Computed values

Task: estimate the HSE06 result for CaB2F8 in C2/m (remark: doubtful).
Answer: directionally averaged hole effective mass (harmonic mean) 6.923 m_0

Task: estimate the optB86b-vdW result for MgCdSeTe in Cc.
Answer: directionally averaged hole effective mass (harmonic mean) 0.316 m_0

Task: estimate the LDA result for Cd₂SnSiP₄ in I4̄.
Answer: directionally averaged hole effective mass (harmonic mean) 0.239 m_0

Q: What does r2SCAN-L give for Rb₄IBr₃F₄ in Amm2?
A: The directionally averaged hole effective mass (harmonic mean) is 2.062 m_0.

Task: estimate the PBEsol result for GaAlTe₃ in Cc.
Answer: directionally averaged hole effective mass (harmonic mean) 0.257 m_0, shear modulus (VRH average) 17.31 GPa, polycrystalline Young's modulus (Hill) 43.10 GPa, Hill-averaged Poisson ratio 0.245 and longitudinal wave speed cL in a polycrystal 3.144 km s⁻¹

Task: estimate the r²SCAN result for Cu₄ZnCdGe₂S₂Se₆ in Cm (remark: doubtful: the gap is so narrow that the bands may be inverted).
Answer: directionally averaged hole effective mass (harmonic mean) 0.177 m_0

Q: What does r2SCAN+D3(BJ) give for a free-standing 2D crystal of ZrTeS₄ in P2/m (4 monolayers)?
A: The directionally averaged hole effective mass (harmonic mean) is 0.178 m_0.

Task: estimate the PBEsol result for KPtO₆I in P312 (remark: doubtful).
Answer: directionally averaged hole effective mass (harmonic mean) 5.593 m_0

Q: What does PBEsol give for InAl₃Sb₃As in P1?
A: The directionally averaged hole effective mass (harmonic mean) is 0.139 m_0 and the E_mix (ref. InAl₃Sb₄ and InAl₃As₄, both Cm) is 17.07 meV per atom.

Task: estimate the rVV10 result for ScInS₃ in Cmc2₁.
Answer: directionally averaged hole effective mass (harmonic mean) 0.541 m_0

Task: estimate the mTASK result for Sr₃STeSe in P2/m.
Answer: directionally averaged hole effective mass (harmonic mean) 0.579 m_0

Task: estimate the HISS result for a free-standing 2D crystal of MgSn₄ZnO₆ in Cm (2 monolayers) (remark: doubtful).
Answer: directionally averaged hole effective mass (harmonic mean) 1.391 m_0

Q: What does TASK give for a free-standing 2D crystal of BaBi₂O₄ in R3̄m (1 ML)?
A: The directionally averaged hole effective mass (harmonic mean) is 0.877 m_0.

Q: What does WC give for CaMgZn₂Se₄ in Amm2 (remark: doubtful)?
A: The directionally averaged hole effective mass (harmonic mean) is 1.686 m_0.

Task: estimate the rVV10 result for a sheet of Mo5S3Se7 in Cm (2 layers).
Answer: directionally averaged hole effective mass (harmonic mean) 1.214 m_0

Task: estimate the r2SCAN+D3(BJ)-ATM result for La2Si2O7 in P43212 (remark: doubtful).
Answer: directionally averaged hole effective mass (harmonic mean) 2.282 m_0

Task: estimate the r2SCAN-L result for Y₄Hf₂ZrO₁₂ in P1 (remark: doubtful).
Answer: directionally averaged hole effective mass (harmonic mean) 2.110 m_0

Q: What does PBEsol give for Cs₄RhO₄ in C2/m (remark: doubtful)?
A: The directionally averaged hole effective mass (harmonic mean) is 2.383 m_0.

Q: What does r²SCAN give for BiSb3V4O16 in P2 (remark: doubtful: two programs disagree under PBEsol)?
A: The directionally averaged hole effective mass (harmonic mean) is 1.550 m_0.

Q: What does PBEsol give for GaAl₇As₈ in Pmm2?
A: The directionally averaged hole effective mass (harmonic mean) is 0.210 m_0.

Task: estimate the r2SCAN+rVV10 result for Sn2Pt2SSe7 in Cm.
Answer: directionally averaged hole effective mass (harmonic mean) 0.412 m_0

Q: What does AK13 give for CoIr3Sb4P4 in P1?
A: The directionally averaged hole effective mass (harmonic mean) is 0.340 m_0.

Task: estimate the r2SCAN+D3(BJ) result for HfZr₃S₈ in P2/m.
Answer: directionally averaged hole effective mass (harmonic mean) 0.790 m_0

Task: estimate the PBEsol result for Fr₄RbBr₅ in Immm (remark: doubtful).
Answer: directionally averaged hole effective mass (harmonic mean) 1.522 m_0

Task: estimate the r²SCAN result for Rb2NaRhCl6 in P-3m1.
Answer: directionally averaged hole effective mass (harmonic mean) 3.550 m_0

Q: What does r2SCAN+D4 give for Al3BNP3 in Cm?
A: The directionally averaged hole effective mass (harmonic mean) is 0.363 m_0.

Q: What does mBJ give for AlGaSbAs in Cmmm?
A: The directionally averaged hole effective mass (harmonic mean) is 0.249 m_0.

Task: estimate the PBEsol result for Pb₅STe₄ in C2/m (remark: doubtful).
Answer: directionally averaged hole effective mass (harmonic mean) 0.116 m_0

Q: What does r²SCAN give for Cu2HfSSe2 in C2/m?
A: The directionally averaged hole effective mass (harmonic mean) is 0.770 m_0.

Q: What does PBEsol give for NaMg2AlSe4 in I-42m (remark: doubtful)?
A: The directionally averaged hole effective mass (harmonic mean) is 0.529 m_0.

Task: estimate the WC result for SnCd₃Se₄ in I4̄2m.
Answer: directionally averaged hole effective mass (harmonic mean) 0.749 m_0

Task: estimate the SCAN+rVV10 result for MgGaAlSe₂STe in P1 (remark: doubtful).
Answer: directionally averaged hole effective mass (harmonic mean) 1.035 m_0